Within rev-vdW-DF2, single Mo vacancy in a freestanding MoSi2N4 monolayer (remark: not checked against measurements) is found to have a neutral defect formation energy referenced to bcc Mo of 8.17 eV.
Pd adatom on free-standing monolayer 2H-MoS2 was studied in rev-vdW-DF2 (remark: not checked against measurements), where its formation energy for charge state q = 0, with μ_Pd from face-centered cubic Pd equals 1.68 eV.
a vacancy of Mo in free-standing monolayer 2H-MoSe2 was studied in DFT-HSE06 (remark: not checked against measurements), where its neutral defect formation energy referenced to bcc Mo equals 6.60 eV, its formation energy of the neutral defect under Mo-rich conditions equals 6.60 eV and its formation energy of the neutral defect under Se-rich conditions equals 4.30 eV.
Within r2SCAN+rVV10, Cr_W in free-standing monolayer 2H-WSe2 (remark: a lower bound, as the guest's own compounds aren't counted; not checked against measurements) is found to have an E^f(q = 0) at the W-rich limit, Cr chemical potential set by bulk bcc Cr of 0.60 eV and an E^f(q = 0) at the Se-rich limit, Cr chemical potential set by bulk bcc Cr of -1.02 eV.
Si replacing B next to a vacant N site in a free-standing h-BN monolayer was studied in DFT-HSE06 (remark: a lower bound, as the guest's own compounds aren't counted; not checked against measurements), where its neutral defect formation energy (B-rich, Si from diamond-structure Si) equals 4.78 eV and its neutral defect formation energy (N-rich, Si from diamond-structure Si) equals 4.78 eV.
O adatom on free-standing monolayer 2H-WS2 was studied in DFT-HSE06 (remark: not checked against measurements), where its ΔHf(q = 0) vs O2 gas equals -0.19 eV.
Se-site C in free-standing InSe single layer was studied in r2SCAN+rVV10 (remark: a lower bound, as the guest's own compounds aren't counted; not checked against measurements), where its neutral formation energy, In-rich, with C from graphite equals 3.75 eV and its neutral formation energy, Se-rich, with C from graphite equals 4.95 eV.
a single Cl adatom on a suspended Sb monolayer with the buckled hexagonal structure was studied in rev-vdW-DF2 (remark: not checked against measurements), where its ΔHf(q = 0) vs Cl2 gas equals -0.77 eV.